Simulation summary

- monoclinic hafnium oxide, tin–tungsten complex (Sn(Hf)–W(Hf)), charge 0, spin 1, about C1 symmetry, nucleus: O with 1 W at 2.04 Å, 1 Hf at 2.05 Å and 1 Sn at 2.10 Å, 2.04 Å from the atom with the most spin: PBEsol on HSE06 geometries a_iso(¹⁷O) 1.96 MHz, anisotropic ¹⁷O hyperfine coupling constant b (A∥ = a + 2b) -4.28 MHz, ¹⁷O nuclear quadrupole coupling e²Qq/h 3.00 MHz, N↑ − N↓ in the atom's Voronoi cell 0.091 electrons